First-principles data

r²SCAN run on RbLu2OF5 (Pm) finished: calculated bandgap = 5.44 eV